Computed values

| Compound | Space group | Theory | Volume per atom [Å³/atom] |
|---|---|---|---|
| Ba3Hf2SnO9 | P-3m1 | PW91 | 14.8 |
| NiFeMn2 | P4mm, no. 99 | MEAM (force field) | 12.0 |